Crystal  Space group  Method  Result
InSc3N4  Pmm2  DFT-PBEsol  mean atomic volume 13.6 Å3/atom
CuAgGeO3  Pmm2, no. 25  vdW-DF  net magnetization 0.00 μB per atom
CuCrF5  Pnma, no. 62  PBE+U  mean atomic volume 13.7 Å3/atom
ordered Ge0.25Si0.75  Pm, no. 6  DFT-PBEsol  length of lattice vector a 6.715 Å; b 3.883 Å; c-axis length 9.500 Å; crystal density 3.155 g/cm³; ⟨dNN⟩ 2.358 Å; β angle of the conventional unit cell 90.02 °